Computed values

melt-quenched amorphous InGaZnO₄ (quench rate 3 K/ps), O atom (neighbours Ga at 1.86 Å (which has 5 O), In at 2.10 Å (5 O), In at 2.10 Å (5 O); 2.57 Å from the defect) at an O vacancy (charge 0; the missing O was bonded to 3 In and 1 Zn; nearest metals In at 1.4 Å, In at 2.0 Å, In at 2.7 Å, Zn at 2.7 Å and Ga at 3.1 Å) | DFT (r2SCAN) (remark: not checked against measurements; a learned potential made the glass; it may ionize in a larger cell; with the core hole its sign may differ) | O 1s binding energy shift in the initial-state approximation, relative to the O mean in the pristine film: -0.19 eV | initial-state O 1s core-level binding energy shift relative to the same atom in the defect-free structure: 0.42 eV